monoclinic TiHf4C5 (C2/m), (100) face, 9.3 Å film
functional: DFT (PBEsol)
mean distance to the nearest neighbour: 2.150 Å
distance between the film's outermost nuclei: 8.089 Å
shortest distance between two atoms: 1.989 Å

rhombohedral SrCaF4 (R-3m), (11-20) face, 7.9 Å film
functional: DFT (PBEsol)
mean distance to the nearest neighbour: 2.320 Å
distance between the film's outermost nuclei: 6.053 Å
shortest distance between two atoms: 2.244 Å

Cu2Ni, (010) surface slab, about 11 Å thick, with Al for the outermost Cu
functional: DFT (PBEsol)
mean distance to the nearest neighbour: 2.421 Å
height between the outermost atoms: 8.921 Å
distance from a replaced site to the nearest atom of the rest of the film: 2.364 Å

orthorhombic TaTiGe2Si2 (F222), (110) face, 6.3 Å film
functional: DFT (PBEsol)
mean distance to the nearest neighbour: 2.464 Å
distance between the film's outermost nuclei: 5.965 Å
shortest distance between two atoms: 2.423 Å

cubic AgSe (F-43m), (110) face, 10.3 Å film
functional: DFT (PBEsol)
mean distance to the nearest neighbour: 2.508 Å
distance between the film's outermost nuclei: 8.675 Å
shortest distance between two atoms: 2.496 Å

α-quartz SiO2 (P3221), (0001) face, 7.3 Å film
functional: DFT (PBEsol)
mean distance to the nearest neighbour: 1.588 Å
distance between the film's outermost nuclei: 6.440 Å
shortest distance between two atoms: 1.524 Å

B1 LiCl, (001) face, 7.6 Å film
functional: DFT (PBEsol)
mean distance to the nearest neighbour: 2.490 Å
distance between the film's outermost nuclei: 5.180 Å

tetragonal NiCo2Si6 (I4/mmm), (100) face, 5.7 Å film
functional: DFT (PBE)
mean distance to the nearest neighbour: 2.305 Å
distance between the film's outermost nuclei: 3.795 Å
shortest distance between two atoms: 2.284 Å

rhombohedral VTiC2 (R-3m), (10-10) face, 3.5 Å film
functional: DFT (PBE)
mean distance to the nearest neighbour: 1.982 Å
distance between the film's outermost nuclei: 2.262 Å
shortest distance between two atoms: 1.936 Å

Mg2ZnO3 (Immm), (001) surface, 18.2 Å film
functional: DFT (PBE)
mean distance to the nearest neighbour: 2.088 Å
distance between the film's outermost nuclei: 16.63 Å
shortest distance between two atoms: 2.008 Å

orthorhombic Cr3InO4Cl4 (Pmm2), freestanding sheet, 1 layer
functional: rVV10
mean distance to the nearest neighbour: 2.150 Å
height between the outermost atoms: 5.320 Å
lattice constant a: 3.907 Å
lattice constant b: 6.676 Å

hexagonal TiSe (P63/mmc), (10-10) face, 5.8 Å film
functional: DFT (PBEsol)
mean distance to the nearest neighbour: 2.530 Å
distance between the film's outermost nuclei: 4.875 Å
shortest distance between two atoms: 2.516 Å

CuAl2-type NiTa2, (101) face, 9.6 Å film
functional: DFT (PBE)
mean distance to the nearest neighbour: 2.544 Å
distance between the film's outermost nuclei: 7.974 Å
shortest distance between two atoms: 2.435 Å

tetragonal GaCo3Fe2 (P4/mmm), (110) face, 4.0 Å film
functional: DFT (PBEsol)
mean distance to the nearest neighbour: 2.346 Å
distance between the film's outermost nuclei: 2.669 Å
shortest distance between two atoms: 2.313 Å

AlN, (11-20) surface slab, about 8 Å thick, with Sc for the outermost Al
functional: DFT (PBE)
mean distance to the nearest neighbour: 1.927 Å
height between the outermost atoms: 6.656 Å
distance from a replaced site to the nearest atom of the rest of the film: 2.040 Å

A-type Y2O3 (P-3m1), (0001) face, 11.6 Å film
functional: r2SCAN meta-GGA
mean distance to the nearest neighbour: 2.273 Å
distance between the film's outermost nuclei: 10.04 Å
shortest distance between two atoms: 2.197 Å